Simulation summary

At the B3PW91 level, Sn$_{2}$Ca$_{2}$Se$_{3}$S [I4/mmm] shows a ΔE$_{mix}$ vs. P4/mmm CaSnS$_{2}$ and P4/mmm CaSnSe$_{2}$ of 3.893 meV per atom. According to r²SCAN+D3(BJ)-ATM, Ge substituting for Ga in MgGaAlO4 [C2/m] (1 in 6) has a net magnetic moment of the simulation cell (spin only) of 1 μ_B and a max. atomic spin moment m$_{s}$ of 0.239 μ_B.